Calculated properties

Q: What does r2SCAN meta-GGA give for the (0 1 0) facet of β-dizinc pyrophosphate (Zn termination above 2 O)?
A: The surface energy is 0.93 J/m2.

Task: estimate the r2SCAN meta-GGA result for the (1 1 0) facet of rhodium molybdenum oxide (Rh$_{2}$MoO$_{6}$) [P4$_{2}$/mnm] (O (out of 3 O) termination above 2 O (out of 3 O) and Rh$_{4}$Mo$_{2}$O$_{6}$).
Answer: surface energy 1.29 J/m2

Task: estimate the r2SCAN meta-GGA result for the (10$\bar{1}$0) facet of intermetallic MnCo$_{3}$Ga$_{2}$ [P$\bar{3}$m1] (MnCo$_{2}$Ga termination above Co$_{2}$Ga$_{2}$).
Answer: surface energy 2.18 J/m2

Q: What does r2SCAN+rVV10 give for the ($\bar{1}$ 1 2) facet of ordered GeSe$_{0.75}$S$_{0.25}$ [P$\bar{1}$] (2 Se termination above Se)?
A: The surface energy is 0.38 J/m2.

Q: What does r2SCAN meta-GGA give for the (1 0 1) facet of CuSnSbS$_{4}$ [Imma] (half a plane of Sb termination above Cu)?
A: The surface energy is 0.18 J/m2.

Task: estimate the r2SCAN+rVV10 result for the (001) surface of Bi3PS3 [P21/m] (ending in Bi over 2 S).
Answer: surface energy 0.29 J/m2

Q: What does r2SCAN+rVV10 give for the (0 1 1) facet of barium magnesium selenide (BaMg$_{2}$Se$_{3}$) [Immm] (half a plane of Ba termination above Se)?
A: The surface energy is 0.59 J/m2.

Task: estimate the r2SCAN meta-GGA result for the (112) surface of MgCrPd6 [P4/mmm] (ending in MgCrPd6 over MgCrPd6).
Answer: surface energy 1.48 J/m2

Task: estimate the r2SCAN meta-GGA result for the (0 0 1) facet of sodium copper zirconium fluoride (NaCuZr$_{2}$F$_{11}$) [P$\bar{1}$] (half a plane of Na termination above F).
Answer: surface energy 0.43 J/m2

Task: estimate the r2SCAN meta-GGA result for the (0 0 1) facet of lanthanum iridium boride (LaIr$_{2}$B$_{2}$) [Fddd] (Ir termination above LaB$_{2}$).
Answer: surface energy 1.95 J/m2

Task: estimate the r2SCAN meta-GGA result for the (100) surface of La5Nb2O12 [C2/m] (ending in 2 La over 4 O) (remark: The ionisation energy lies outside the usual range, so it may be wrong).
Answer: surface energy 1.21 J/m2

Q: What does r2SCAN meta-GGA give for the (1 1 0) facet of silver tin fluoride (AgSnF$_{5}$) [C2/c] (Ag termination above F)?
A: The surface energy is 0.22 J/m2.

Task: estimate the r2SCAN meta-GGA result for the (111) surface of ScNiPtCu [Pmmm] (ending in ScNiPtCu over ScNiPtCu).
Answer: surface energy 1.65 J/m2

Q: What does r2SCAN meta-GGA give for the (1 0 0) facet of intermetallic HoTi$_{2}$Ga$_{4}$ [I4/mmm] (2 Ga termination above HoTi$_{2}$)?
A: The surface energy is 1.67 J/m2.

Q: What does r2SCAN+rVV10 give for the (10$\bar{1}$4) facet of SnSb$_{2}$Te$_{4}$ [R$\bar{3}$m] (Te termination above Sb)?
A: The surface energy is 0.39 J/m2.

Task: estimate the r2SCAN meta-GGA result for the (31-1) surface of Sr2Cu2ZrS5 [C2/m] (ending in Cu over SrS).
Answer: surface energy 0.46 J/m2

Q: What does r2SCAN meta-GGA give for the (110) surface of AgPdRhO4 [Imma] (ending in half a plane of Ag over 2 O)?
A: The surface energy is 1.27 J/m2.

Task: estimate the r2SCAN meta-GGA result for the (10$\bar{1}$2) facet of Na$_{3}$La$_{9}$O$_{3}$(BO$_{3}$)$_{8}$ [P$\bar{6}$2m] (O (out of O$_{2}$B) termination above half a plane of O, LaO, OB (out of O$_{2}$B) and NaLaO$_{4}$B$_{2}$).
Answer: surface energy 0.89 J/m2

Q: What does r2SCAN meta-GGA give for the (10$\bar{1}$0) facet of La$_{2}$Si$_{3}$O$_{9}$ [P6$_{3}$/m] (2 O termination above 2 O and 2 La)?
A: The surface energy is 0.91 J/m2.

Q: What does r2SCAN meta-GGA give for the (0 0 1) facet of ordered ZnSiSb$_{0.5}$As$_{1.5}$ [C2] (half a plane of Sb termination above Zn)?
A: The surface energy is 0.67 J/m2.

Task: estimate the r2SCAN meta-GGA result for the (001) surface of KAsO3 [P212121] (ending in O over K).
Answer: surface energy 0.15 J/m2

Q: What does r2SCAN meta-GGA give for the (10$\bar{1}$1) facet of sodium ytterbium sulfide (NaYbS$_{2}$) [R$\bar{3}$m] (half a plane of S termination above half a plane of Yb, half a plane of S and Na)?
A: The surface energy is 0.76 J/m2.

Q: What does r2SCAN meta-GGA give for the (0 0 1) facet of lithium tetrachlorogallate [P2$_{1}$/c] (2 Cl termination above Li)?
A: The surface energy is 0.06 J/m2.

Task: estimate the r2SCAN meta-GGA result for the (0 0 1) facet of intermetallic DyNiGa$_{2}$ [Cmcm] (Ga termination above DyNi).
Answer: surface energy 1.64 J/m2

Q: What does r2SCAN meta-GGA give for the (0 1 0) facet of SrAgAsO$_{4}$ [Cmcm] (half a plane of O termination above Ag)?
A: The surface energy is 0.64 J/m2.

Task: estimate the r2SCAN+rVV10 result for the (31-2) surface of Sn4Se3S2 [C2/m] (ending in S over Sn4Se3).
Answer: surface energy 0.31 J/m2

Q: What does r2SCAN+U give for the (0001) facet of cobalt tin fluoride (CoSnF$_{6}$) [R$\bar{3}$] (half a plane of Co termination above 3 F)?
A: The surface energy is 0.68 J/m2.

Task: estimate the r2SCAN+rVV10 result for the (010) surface of Tl2PbGeS4 [P21/c] (ending in Tl over S, 2 S (out of GeS2), Ge (out of GeS2), TlPb, S, S, TlPb, Tl, S, GeS2 and GeS2).
Answer: surface energy 0.41 J/m2

Task: estimate the r2SCAN meta-GGA result for the (0 0 1) facet of yttrium molybdenum carbide (Y$_{2}$Mo$_{2}$C$_{3}$) [C2/m] (Mo termination above C).
Answer: surface energy 1.88 J/m2

Q: What does r2SCAN meta-GGA give for the (0 1 0) facet of lead aluminate [Ama2] (half a plane of O termination above Pb)?
A: The surface energy is 1.19 J/m2.

Q: What does r2SCAN+rVV10 give for the (10$\bar{1}$2) facet of intermetallic BaAgBi [P6$_{3}$/mmc] (AgBi termination above 2 Ba)?
A: The surface energy is 0.70 J/m2.

Q: What does r2SCAN+rVV10 give for the (001) surface of CsSmSiS4 [P212121] (ending in Cs over S)?
A: The surface energy is 0.25 J/m2.